Formula; Case; Functional; γ_surf [J/m²]
L21 ScNi2Al; (3 3 1)-oriented surface, spin polarization neglected; DFT (r2SCAN); 1.8